Simulation summary

vapor-phase conversion of SiH2I2 and Zn(C2H5)2 into SiH2ICH2CH3 and Zn(C2H5)I by exchange of ligands | CCSD(T)//ωB97X-D3(BJ) (remark: not checked against measurements) | ΔH_r(T = 298 K) -113.2 kJ/mol
a-Si3N4 with an areal density of 4.3 per nm² for NH2 and 4.3 per nm² for NH, reaction Mo(CO)6 → Mo(CO)5* + CO at a full inhibitor layer of 1,2,4-triazole (bound by triazole + NH2* → C2H2N3* + NH3; 3.4 per nm²), less one molecule per cell,, 1.16 nm² slab cell, gas phase at 10 Pa | transition-state theory on r²SCAN+rVV10 (remark: not checked against measurements; its edge-sharing tetrahedra may be unusually reactive; one patch of a glass that a learned potential made; the slab has a lower form; with estimated vibrations) | log10 of the frequency factor for reaction of the adsorbed molecule in s⁻¹ at 250 °C 12.4 | decadic logarithm of the rate coefficient in s⁻¹ for reaction out of the adsorbed state at 250 °C -3.2
anatase TiO2 with 1 Ga for Ti and 1 Ta for Ti in 16 formula units, lowest arrangement found, stress-free, space group Pmm2, the ideal anatase cell's axes a ≤ b | DFT (PBEsol) (remark: the same calculation in r2SCAN+rVV10 missed its lab check) | wavenumber of the soft transverse optical phonon polarised along a 237 cm⁻¹ | soft-mode frequency along the b axis 235 cm⁻¹ | soft TO mode frequency for E ∥ c 315 cm⁻¹ | relative weight of the soft mode in the phonon part of the permittivity (E ∥ a) 0.54 | soft-mode share of the b-axis lattice permittivity 0.71 | c-axis soft-mode contribution normalized to the c-axis ionic dielectric constant 0.45
[TeF6]²⁻(aq), octahedrally coordinated, singlet spin state | ωB97M-V/SMD//B3LYP-D4 with 12 explicit outer waters | sum of IAO charges on the outer-shell water molecules -0.45 e
rhombohedral ZnInGaO4 (R3m, no. 160), point defect Al_Ga, ordered model, charge q = 0 | DFT (r2SCAN) | on-site spring constant k_min of aluminum in the most compliant direction 15.8 eV/Å² | intermediate principal on-site spring constant k_mid of aluminum 22.8 eV/Å² | on-site force constant of Al along the stiffest direction 22.8 eV/Å²
Si, Al_Si-v_Si associate, spin-1 center with charge -1, near-D_3d configuration | r²SCAN on HSE06 geometries (remark: such values missed their lab check; the ground state is unsure; not corrected for spin contamination) | spin-spin dipolar zero-field splitting parameter D 193 MHz | unsigned ZFS E value (electron spin dipolar term only) 0.00 MHz
4H-SiC, B_C-O_i associate, 4H polytype, charge +2, spin 1/2, on the quasi-cubic site of C, about Cs symmetry, nucleus: B with 1 O at 1.32 Å and 2 Si at 1.96 Å, part of the defect and with the most spin | hybrid DFT (HSE06) | ¹¹B quadrupolar coupling constant C_Q 4.68 MHz | EFG asymmetry (V_xx − V_yy)/V_zz 0.16 | site spin magnetisation (Voronoi-cell integration) 0.278 electrons | local s-channel spin population (PAW-sphere projection) 0.004 electrons | p-projected spin magnetization within the atom's PAW sphere 0.180 electrons
Si vacancy on the Si-terminated C40-TaSi2(10-11) surface, most stable of the surface-atom displacements tried in the original surface cell | DFT (r2SCAN) (remark: not checked against measurements; its lowest form is 2 × Si vacancy plus Si adatom; a lower path may exist) | jump attempt frequency across [010] in Vineyard's harmonic transition state theory 26 THz | abs(ν‡), imaginary mode at the transition state, across [010] 3.1 THz
amorphous MoO3 with 4.1 OH/nm² (model of the native oxide on Mo), reaction O-H* + Hf(MeCp)2Me(OMe) → O-Hf(MeCp)2(OMe)* + CH4 (Hf(MeCp)2Me(OMe) = methoxo(methyl)bis(methylcyclopentadienyl)hafnium), 1.46 nm² slab cell, gas phase at 10 Pa | transition-state theory on rev-vdW-DF2//r²SCAN+rVV10 (remark: this method missed its lab check on sticking probabilities; a lower, reacted state exists; an electron probably moves on adsorption; an upper limit; from a constrained structure, not a true saddle; one patch of a glass that a learned potential made; with estimated vibrations) | log10(r_net / s⁻¹) per site at 150 °C, competing reactions neglected -2.4 | log10(r_net / s⁻¹) per site at 250 °C, competing reactions neglected -2.8 | log10(r_net / s⁻¹) per site at 350 °C, competing reactions neglected -3.0 | log10(r_net / s⁻¹) per site at 450 °C, competing reactions neglected -3.1
wurtzite GaN (P63mc), interstitial Co, in its lowest form at each charge | hybrid DFT (HSE06) (remark: not checked against measurements) | (2+/1+) double donor level above the valence band 1.11 eV | pressure coefficient of ε(+2/+1) − E_V -11 meV/GPa | pressure coefficient of the energy separation from the (+2/+1) level up to the CBM 49 meV/GPa
fcc Cu(100) with 7.8 O atoms per nm², deposited at random and annealed, mean of 2 samples, 102 Å² surface cell | DFT (r2SCAN) | mean Cu-O bond length between added atoms and substrate 1.92 angstrom
hydrogen-terminated Ge(111) surface, neutral Si atom on Ge's site, surface supercell of 1.25 nm² | rev-vdW-DF2//r²SCAN+rVV10 (remark: r2SCAN+rVV10 missed its lab check) | segregation energy from the eighth atomic layer to the top atomic layer (negative if favourable) -0.16 eV | segregation energy from the eighth atomic layer to the second atomic layer (negative if favourable) -0.02 eV | segregation energy from the eighth atomic layer to the third atomic layer (negative if favourable) -0.01 eV | segregation energy from the eighth atomic layer to the fourth atomic layer (negative if favourable) 0.00 eV